Calculated properties

crystal; case; method; remark; change in adsorption energy from the clean surface (positive if weaker) [eV]
adsorbed HCOOH on Mo(321) (cyclopentadienyl precoverage 2.4 nm⁻²); simulation cell of 1.67 nm² in the surface plane; optB88-vdW//rev-vdW-DF2; "the same calculation in rev-vdW-DF2 missed its lab check on clean surfaces; the layer has a lower arrangement that the search missed; the clean surface's cell may differ in width"; 0.03
adsorbed CH3 on Ru(10-15) (cyclopentadienyl precoverage 1.8 nm⁻²); simulation cell of 1.69 nm² in the surface plane; rev-vdW-DF2; "this method missed its lab check on clean surfaces; the clean surface's cell may differ in width"; -0.05